Calculated properties

HISS gives low-density a-InGaZnO4 (4.75 g/cm³) with interstitial H (simulation cell of 168 atoms, sample ID 2, Fermi level at the conduction band bottom, energies vs. ½H2) (remark: a learned potential made the glass; not checked against measurements; includes a lasting rearrangement of the glass) a formation energy at the most stable site (charge -1, as a hydroxyl beside two trapped electrons) of -0.77 eV.